First-principles data

PBEsol on HSE06+D3(BJ) geometries gives an S vacancy with added 2 F (charge 0; 0.8 Å into the monolayer MoS2 from the interface; nearest its centre are F at 1.6 Å, S at 2.2 Å and S at 2.3 Å) in a stack of amorphous SiO2 on monolayer MoS2 (remark: atoms' shifts narrowly missed their lab check; one small model of the interface) an initial-state S 2p binding-energy shift caused by the defect (one atom 4.3 Å from the defect's centre, the lower in value of 2 sorts there) of 0.02 eV, an initial-state S 2p binding-energy shift caused by the defect (one atom 4.3 Å from the defect's centre, the higher in value of 2 sorts there) of 0.14 eV, an initial-state S 2p binding-energy shift caused by the defect (one atom 4.4 Å from the defect's centre) of 0.13 eV, an initial-state O 1s binding-energy shift caused by the defect (one atom 4.7 Å from the defect's centre) of -0.28 eV, an initial-state Si 2p binding-energy shift caused by the defect (one atom 4.9 Å from the defect's centre) of -1.15 eV and an initial-state Mo 3d binding-energy shift caused by the defect (one atom 5.0 Å from the defect's centre) of 0.10 eV.
PBEsol on HSE06+D3(BJ) geometries gives an O dangling bond (backed by one Hf) with F in place of the O (charge 0; 1.5 Å into the amorphous HfO2 from the interface; nearest its centre are F at 0.0 Å, Hf at 1.9 Å and O at 2.9 Å) in a stack of a-HfO₂/1L-WS₂ heterostructure (remark: atoms' shifts narrowly missed their lab check; one small model of the interface) an initial-state S 2p binding-energy shift caused by the defect (one atom 3.2 Å from the defect's centre) of 0.01 eV, an initial-state O 1s binding-energy shift caused by the defect (one atom 3.5 Å from the defect's centre) of 0.02 eV, an initial-state Hf 4f binding-energy shift caused by the defect (one atom 3.6 Å from the defect's centre) of -0.09 eV, an initial-state S 2p binding-energy shift caused by the defect (mean over 2 atoms 3.8 Å from the defect's centre) of -0.01 eV, an initial-state Hf 4f binding-energy shift caused by the defect (one atom 3.9 Å from the defect's centre) of -0.11 eV and an initial-state Hf 4f binding-energy shift caused by the defect (one atom 4.0 Å from the defect's centre) of 0.01 eV.
PBEsol on HSE06+D3(BJ) geometries gives an O dangling bond (backed by two Al) (charge -1; 1.1 Å into the amorphous Al2O3 from the interface; nearest its centre are O at 0.0 Å, Al at 1.7 Å and Al at 1.7 Å) in a stack of a-Al₂O₃/1L-MoS₂ heterostructure (remark: atoms' shifts narrowly missed their lab check; one small model of the interface; includes a wider rearrangement of the stack) an initial-state S 2p binding-energy shift caused by the defect (mean over 2 atoms 3.2 Å from the defect's centre) of -0.25 eV, an initial-state Al 2p binding-energy shift caused by the defect (one atom 3.3 Å from the defect's centre) of -0.35 eV and an initial-state O 1s binding-energy shift caused by the defect (one atom 3.4 Å from the defect's centre) of -0.61 eV.